{"formula": "CdCl2", "sg": "C2/m", "case": "Ga substituting for Cd, 1 in 12", "xc": "vdW-DF-cx", "net magnetic moment of the simulation cell (spin only) [μB]": 1, "largest on-site spin moment [μB]": 0.425}
{"formula": "rhombohedral ordered Ge1.5Sn1.5N4", "sg": "R-3m", "case": "Al atom occupying a Sn lattice site (Al_Sn), 1 out of 6", "xc": "r2SCAN", "net magnetic moment of the simulation cell (spin only) [μB]": 0.971, "largest on-site spin moment [μB]": 0.122}